Calculated properties

fluorite titanium dioxide [Fm-3m, cubic]
functional: r²SCAN
ΔE vs. anatase: 276.2 meV atom⁻¹